First-principles data

rutile TiO2, rhenium at the titanium position by DFT-r2SCAN → Bader charge of the Re atom in charge state +3 3.16 e, Bader charge of the Re atom in charge state +2 2.91 e, Bader charge of the Re atom in charge state +1 2.66 e, Bader charge of the Re atom in charge state 0 2.40 e, Bader charge of the Re atom in charge state -1 2.19 e, Bader charge of the Re atom in charge state -3 1.99 e
amorphous indium zinc oxide with an atomic In:Zn ratio of 1:3, Zn atom (bonded to 4 O; 2.48 Å from the defect) at interstitial H (charge -1; as a hydroxyl; nearest metals Zn at 2.3 Å, Zn at 2.4 Å, Zn at 2.5 Å, Zn at 2.5 Å and Zn at 2.5 Å) by LAK on r2SCAN geometries (remark: such values missed their lab check; a learned potential made the glass; it may ionize in a larger cell; metals trap two of the electrons, and in HSE06 such forms are almost never as stable as charge +1) → ⁶⁷Zn quadrupolar coupling constant C_Q 18.5 MHz
amorphous Ga-Zn oxide (Ga:Zn = 2:1), O atom (neighbours Ga at 1.87 Å (which has 4 O), Ga at 1.87 Å (4 O), Zn at 1.92 Å (4 O); 3.9 Å from the defect) at an O vacancy (charge 0; the missing O was bonded to 3 Ga; nearest metals Ga at 1.4 Å, Ga at 2.2 Å, Ga at 2.8 Å, Zn at 3.3 Å and Ga at 3.3 Å), 1 eV broadening, energy scale calibrated to ZnO's measured peak by r2SCAN with half a core hole (remark: such values missed their lab check; a learned potential made the glass) → rising-edge energy at 0.25 Mb in the O K-edge absorption spectrum 532.62 eV, O K-edge absorption centroid position in the 528–548 eV window 539.28 eV, energy position of peak 1 of 5 in the O K-edge X-ray absorption near-edge structure 535.3 eV, absorption peak position E_peak at the O K edge (peak 2 of 5) 537.4 eV, O K-edge absorption peak energy (3rd of 5 peaks) 540.4 eV, photon energy of the 4th of 5 absorption maxima at the oxygen K edge 542.0 eV
unpassivated a-InGaZnO4 surface, reaction AlMe2(OiPr) → AlMe(OiPr)* + Me* (dissociative adsorption), 1.16 nm² supercell by transition-state theory on rev-vdW-DF2//r2SCAN+rVV10 (remark: r2SCAN+rVV10 missed its lab check on barriers; a lower path may exist; one patch of a glass that a learned potential made) → log_10 k(100 °C) for barrier crossing by the adsorbed reactant (k in s⁻¹) 5.4, log_10 k(200 °C) for barrier crossing by the adsorbed reactant (k in s⁻¹) 6.8, log_10 k(300 °C) for barrier crossing by the adsorbed reactant (k in s⁻¹) 7.7, log_10 k(400 °C) for barrier crossing by the adsorbed reactant (k in s⁻¹) 8.3
Pt diffusion within the Σ5 symmetric tilt grain boundary with (210) boundary plane and [001] tilt axis in fcc Ir by DFT-PBEsol (remark: the same calculation in r2SCAN missed its lab check) → relative energy of substitutional Pt, referenced to the most stable Pt state there 0.00 eV, E(Pt_Ir + V_Ir pair) − E(most stable Pt state there) 1.54 eV, excess energy of interstitial or interstitialcy Pt over the most favorable Pt state there 1.96 eV
(001)-oriented polar orthorhombic ZrO2 (space group Pca2_1) between short-circuited titanium-terminated TiN(111) electrodes, 8 cation planes thick, rock-salt TiN strained to fit the film, abrupt single-domain model, polarization counted from cubic fluorite, with 1/2 O removed and 1/2 N added for each outermost cation at its top interface, polarized away from the top interface, planes counted from the interface that the polarization points away from by r2SCAN+rVV10 (remark: not checked against measurements) → layer-resolved density of states at EF for cation layer 7 0.094 per eV per cation, layer-resolved density of states at EF for cation layer 8 0.33 per eV per cation
Si(100)-(2×1):H with H–Si–Si–H dimers, O atom (in C5HCuF6O2; bonded to C and Cu; one of 2 alike) of the adsorbed product of the step Si-H* + Cu(hfac)2 → Si-Cu(hfac)* + Hhfac, at a coverage of 0.85/nm² by r2SCAN on r2SCAN+rVV10 geometries (remark: the product may have lower forms) → ground-state q_Bader(O) -1.17 e, initial-state O 1s CLS range over like atoms (max − min) 0.10 eV
initially bare InP(110), after adsorbing 1.4 Br per nm², 1.47 nm² cell by r2SCAN+rVV10 → mean net atomic charge (Bader) before modification, surface P that gains 1 added Br neighbours -0.82 e, final-state mean Bader charge of surface phosphorus bonded to 1 added Br -0.34 e, avg. P-In back bond length, surface before modification, intact bonds, surface P with 1 added Br 2.528 Å, mean bond distance from surface P carrying 1 added Br to its back-bonded In neighbours, intact bonds, after modification 2.596 Å
W replacing Ni at a (101) twin boundary in NiSi (MnP-type), solute concentration per unit boundary area: 0.99 nm⁻² by DFT-r2SCAN (remark: a lower structure may exist) → shortest W–Si interatomic distance 2.48 Å, shortest W–Ni interatomic distance 2.61 Å, Bader partial charge on the W solute 0.27 e, dilation normal to the GB plane relative to the clean GB -0.01 Å
polar orthorhombic (Pca21) ZrO2, (011) film at +2% biaxial strain, uniform polarization reversal with the polar and spacer layers swapping roles by DFT-r2SCAN (remark: not checked against measurements) → barrier height for polarization switching 40.3 meV per formula unit, spontaneous polarization Ps (half the switched charge along c) 44.9 μC/cm²
tetragonal SrTiO3(001) with SrO termination, initially bare, after uptake of 2.5 HCl/nm², 1.21 nm² surface cell by rev-vdW-DF2//r2SCAN+rVV10 → shift of the vacuum level from the unmodified surface, relative to the potential deep in the slab 2.71 eV
amorphous InGaZnO_x (In/Ga/Zn molar ratio 3/1/1), O atom (bonded to 2 In and 1 Zn; 3.92 Å from the defect) at an O vacancy with one H 3.9 Å away (charge -1; as H on metal; the missing O was bonded to 2 In and 1 Zn; the metals nearest to the vacant site are Ga at 1.1 Å, Zn at 1.8 Å, Zn at 2.0 Å, In at 3.3 Å and Zn at 3.4 Å) by HSE06 on r2SCAN geometries (remark: such values missed their lab check; a learned potential made the glass; it may ionize in a larger cell; metals trap two of the electrons, and in HSE06 such forms are almost never as stable as charge +1) → ¹⁷O NMR quadrupolar coupling parameter C_Q 5.10 MHz